First-principles data

We ran r2SCAN meta-GGA on Nb2TiMo [P4/mmm] (+1% uniaxial strain along [001]) and found that its mean atomic volume is 17.2 Å³/atom.